First-principles data

interstitial N2 in a-InGaZnO4 (cooling rate 3 K/ps), averaged over sites bordering voids / r²SCAN + transition-state theory (remark: a learned potential made the glass; not checked against measurements; a lower hop is often missed; one hop doesn't show how mobile it is) / log10 rate of the lowest-barrier N2 diffusion hop, in s⁻¹, charge state 0, T = 100 °C: -9.9 / log10 rate of the lowest-barrier N2 diffusion hop, in s⁻¹, charge state 0, T = 250 °C: -3.3 / log10 rate of the lowest-barrier N2 diffusion hop, in s⁻¹, charge state 0, T = 400 °C: 0.3